- Zn₄CoHf₅ [P4/mmm, No. 123]: r2SCAN + spin-orbit coupling orbital moments (spins along c, Co) 0.078 μB, orbital moments (spins along a, Co) 0.072 μB
- PdRuTi₂Sb₂ [I4̄2d, No. 122]: r2SCAN nearest neighbours (Ti–Ru) 2.62 Å, nearest neighbours (Ru–Sb) 2.65 Å, nearest neighbours (Pd–Sb) 2.67 Å
- Fe₇Zn₂O₁₂ [I4₁/amd, No. 141]: r2SCAN+U other spins edge below the valence band top 1.57 eV, other spins edge above the conduction band bottom 1.93 eV
- Zr₂₀Si₁₃ [P2/m, No. 10]: r2SCAN mean Bader basin volume (Zr) 16.0 Å³, mean Bader basin volume (Si) 23.9 Å³
- K3Na2SiP3 [Cmce]: r2SCAN+rVV10 field gradient Vzz (Si) 1.42 ×10²¹ V/m², field gradient's asymmetry (Si) 0.93
- LaCa₄Se₅ [I4/mmm, No. 139]: r2SCAN+rVV10 bulk modulus 58 GPa
- YSr₂KBr₈ [P2/m, No. 10]: r2SCAN + spin-orbit coupling valence spin splitting 0.00 meV, valence spin splitting coefficient α 0.00 eV Å, conduction spin splitting 0.00 meV, conduction spin splitting coefficient α 0.00 eV Å
- C₂₈H₈F₁₀S₄ [P1̄, No. 2]: r2SCAN+rVV10 hole mass (at 6° from c) 0.33 m_e, hole mass (at 13° from b) 5.9 m_e, hole mass (at 10° from the normal to the bc plane) 9.2 m_e
- SrAl₂Cm₂O₇ [I4/mmm, No. 139]: r2SCAN formation energy -3.43 eV per atom
- AlBa₅ [C2/m, No. 12]: r2SCAN elastic constant (C44) 8.3 GPa, elastic constant (C55) 4.6 GPa, elastic constant (C66) 8.3 GPa, elastic constant (C15) 0.3 GPa, elastic constant (C25) -1.9 GPa, elastic constant (C35) 1.0 GPa
- PuFeCsCl₆ [C2, No. 5]: r2SCAN+U+rVV10 formation energy -1.97 eV per atom
- Y₄CSe₃ [Cmmm, No. 65]: r2SCAN volume 22.2 Å³ per atom